Simulation summary

aqueous cleavage of the Ge-Ge bond of GeH3-GeH3 (a cluster model of germanium) by NH2O⁻, 3 extra explicit H2O, [etchant] = 1 M, direct route, no adduct by r2SCAN-D4/SMD//B3LYP-D4 (remark: this method missed its lab check; the change with temperature is unreliable; ωB97M-V's barriers for Ge and SiGe are far above those from measured etch rates) → log10(k_Eyring/s⁻¹) per bond at 80 °C with 1 mol/L etchant -4.3